Computed values

compound & space group & system & functional & Seebeck coefficient with 10¹⁹ holes per cm³ at 300 K from the bands alone [μV/K] & conductivity mass with 10¹⁹ holes per cm³ at 300 K [mₑ] & complexity factor with 10¹⁹ holes per cm³ at 300 K & peak power factor with holes at 300 K for 10 fs [μW/(cm K²)] & peak power factor with holes at 300 K for 10 fs along the best axis [μW/(cm K²)] & ratio of the best axis's peak power factor with holes at 300 K to the worst axis's at that doping \\
\hline
MgAl$_2$GeN$_4$ & Pmn2$_1$ & temperature: 300, bands: hse06, doping: 19 & Boltzmann transport at a constant relaxation time (r2SCAN's bands fitted to HSE06's, with spin-orbit coupling) & 351 & 1.08 & 1.7 & 6.8 & 13.5 & 4.6 \\